Computed values

monoclinic ordered AlP$_{0.5}$Sb$_{0.5}$ (space group Cm, monoclinic) was studied in GGA-PBEsol (remark: without LO-TO splitting), where its highest phonon wavenumber at q = 0 (without LO–TO splitting) equals 417 cm^-1. tetragonal Al$_2$Ru$_3$W (space group P4/mmm, tetragonal) (-2% biaxial strain in the (100) plane) was studied in PBEsol+DMFT, where its largest long-lived d-shell local moment in the paramagnetic state equals 0.092 μB, its largest instantaneous d-shell magnetic moment equals 1.476 μB and its m*/m$_{band}$ equals 1.083. tetragonal Al$_4$V$_2$Y (space group I4/mmm, tetragonal) was studied in GGA-PBEsol, where its compression modulus equals 119 GPa. LaY3Fe4C4 (space group I4mm) was studied in r²SCAN, where its DOS near E$_F$ (about ±0.4 eV) equals 0.815 states/eV per atom, its G$_H$ equals 50.96 GPa, its VRH-averaged elastic modulus E equals 130.0 GPa, its elastic stiffness coefficient c$_{11}$ equals 226.1 GPa, its elastic stiffness coefficient c$_{12}$ equals 18.40 GPa and its elastic stiffness coefficient c$_{13}$ equals 68.66 GPa. Within HSE12, rhombohedral Sn$_4$CuPd$_2$ (space group R$\bar{3}$m, rhombohedral) is found to have a lowest Γ-point phonon frequency excluding acoustic modes (imaginary reported as negative) of 51.52 cm^-1. trigonal Ga$_5$InAs$_6$ (space group P31m, trigonal) (-1.5% uniaxial strain along [11-20]) was studied in HSE, where its average lateral strain equals 0.339 %. Within HSE, orthorhombic ordered Ta$_{2.5}$Nb$_{1.5}$Au (space group Amm2, orthorhombic) is found to have a DOS near E$_F$ (about ±0.4 eV) of 0.779 states/eV per atom and an energy of mixing ΔE$_{mix}$ (reference states: Ta$_4$Au and Nb$_4$Au, both in space group Fmmm) of -3.630 meV/atom. tetragonal GaCdZr$_4$ (space group I422, tetragonal) was studied in HSEsol+SOC, where its lowest Γ-point phonon frequency excluding acoustic modes (imaginary reported as negative) equals 101.7 cm^-1. Within DFT-LDA, orthorhombic Hf$_2$ScN (space group Cmmm, orthorhombic) (on the lattice of ScTi2N) is found to have a DOS near E$_F$ (about ±0.2 eV) of 0.610 states/eV per atom and an average Fermi velocity of 4.036 10⁵ m/s. tetragonal CoTa$_2$ (space group I4/mcm, tetragonal) was studied in EAM (force field), where its lowest Γ-point phonon frequency excluding acoustic modes (imaginary reported as negative) equals 68.15 cm^-1. hexagonal Zn$_3$Ni$_2$PtZr$_3$ (space group P$\bar{6}$2m, hexagonal) was studied in GGA-PBEsol, where its compression modulus equals 152 GPa. tetragonal InRu$_3$Si$_2$ (space group P4/mmm, tetragonal) was studied in PET-MAD-S 1.6 (machine-learned potential), where its compression modulus equals 193 GPa.